Computed values

splitting of Al(CH₃)₃* into co-products Al(CH₃)₂* and CH₃* on the (111) face of platinum was studied in harmonic transition-state theory on RPBE//rev-vdW-DF2 (remark: a reactant or product has no intact minimum; further bonds break past the saddle), where its log10 of the reactive sticking coefficient at 300 °C equals 0.0.
Within harmonic transition-state theory on optB88-vdW//rev-vdW-DF2, the reaction Rh(EtCp)(cod)* → Rh(cyclo[C(CHCH3)CHCHCHCH])(cod)* + H* on Rh(111) precovered with 5.7 NH per nm² (1.57 nm² cell, cod: 1,5-cyclooctadiene) (remark: the same calculation in rev-vdW-DF2 missed its lab check on clean surfaces' barriers; any barrier to entering the layer is left out; may be too fast, as any rise to the separated fragments isn't counted) is found to have a decadic logarithm of the reactive sticking coefficient at 300 °C in the absence of blocking by the layer of -5.9.
the reaction Ru(acac)2(CO)₂* → Ru(acac)(CO)₂* + acac* on Ru(0001) precovered with 15.7 Zn per nm² (1.59 nm² cell, acac: acetylacetonate) was studied in harmonic transition-state theory on RPBE//rev-vdW-DF2 (remark: DFT didn't follow the whole path; may be too fast, as any rise to the separated fragments isn't counted), where its log10 of the reactive sticking coefficient at 300 °C equals -25.3.
MoI₄* → MoI₃* + I* on Mo(110) precovered with 10.7 H/nm² (1.12 nm² cell) was studied in harmonic transition-state theory on optB88-vdW//rev-vdW-DF2 (remark: the same calculation in rev-vdW-DF2 missed its lab check on clean surfaces' barriers; the barrier may be too high, as the path starts above the reactants' lowest state; any barrier to entering the layer is left out; may be too fast, as any rise to the separated fragments isn't counted), where its decadic logarithm of the reactive sticking coefficient at 300 °C in the absence of blocking by the layer equals 0.0.
the reaction MoH2Cp2* → MoH2(cyclo[CCHCHCHCH])(Cp)* + H* on Si-terminated tetragonal MoSi2(112) precovered with 4.8 I per nm² (1.65 nm² cell) was studied in harmonic transition-state theory on rev-vdW-DF2 (remark: this method missed its lab check on clean surfaces' barriers; the surface itself rearranges; the layer rearranges into a higher form than its reference, and a lower one may exist; any barrier to entering the layer is left out; may be too fast, as any rise to the separated fragments isn't counted), where its decadic logarithm of the reactive sticking coefficient at 300 °C in the absence of blocking by the layer equals -5.3.
CH₃OH* → CH₃O* + H* on Ir(111) precovered with 3.9 CO/nm² (1.03 nm² cell) was studied in harmonic transition-state theory on r2SCAN+rVV10//rev-vdW-DF2 (remark: the same calculation in rev-vdW-DF2 missed its lab check on clean surfaces' barriers; any barrier to entering the layer is left out), where its decadic logarithm of the reactive sticking coefficient at 300 °C in the absence of blocking by the layer equals -2.8.
Within harmonic transition-state theory on optB88-vdW//rev-vdW-DF2, the reaction Ni(dmap)2* → Ni(CH3N(CH3)CH2C(CH3)O)(dmap)* + H* on Ni/Si-terminated NiSi(111) precovered with 3.9 I per nm² (1.54 nm² cell, dmap: 1-dimethylamino-2-propoxide) (remark: the same calculation in rev-vdW-DF2 missed its lab check on clean surfaces' barriers; the saddle has no imaginary mode on a rigid slab; any barrier to entering the layer is left out; may be too fast, as any rise to the separated fragments isn't counted) is found to have a decadic logarithm of the reactive sticking coefficient at 300 °C in the absence of blocking by the layer of 0.0.
Within harmonic transition-state theory on rev-vdW-DF2, the Si₃H₈* → SiH₃SiH₂SiH₂* + H* step on IrSi(011) with Si termination, axes b < a < c, and 8.9 Cl per nm² preadsorbed (1.57 nm² cell) (remark: this method missed its lab check on clean surfaces' barriers; the saddle has no imaginary mode on a rigid slab; any barrier to entering the layer is left out; DFT didn't follow the whole path) is found to have a decadic logarithm of the reactive sticking coefficient at 300 °C in the absence of blocking by the layer of -5.3.
WF₆* → WF₅* + F* on Cl-precovered, Si-terminated tetragonal WSi₂(112) (6.4 Cl/nm²) (1.24 nm² cell) was studied in harmonic transition-state theory on rev-vdW-DF2 (remark: this method missed its lab check on clean surfaces' barriers; the layer has a lower arrangement that the search missed; the surface itself rearranges; may include a further rebuilding of the surface; may be too fast, as any rise to the separated fragments isn't counted), where its decadic logarithm of the reactive sticking coefficient at 300 °C in the absence of blocking by the layer equals -6.3.
the surface step Cu(dmap)2* → Cu(CH₃N(CH₃)CH₂C(CH₃)O)(dmap)* + H* on the Al-terminated θ-CuAl₂(001) surface with a precoverage of 5.5 C₂H₅ per nm² (1.83 nm² cell, dmap: 1-dimethylamino-2-propoxide) was studied in harmonic transition-state theory on rev-vdW-DF2 (remark: this method missed its lab check on clean surfaces' barriers; the surface itself rearranges; the layer rearranges into a higher form than its reference, and a lower one may exist; may be too fast, as any rise to the separated fragments isn't counted), where its decadic logarithm of the reactive sticking coefficient at 300 °C in the absence of blocking by the layer equals -17.3.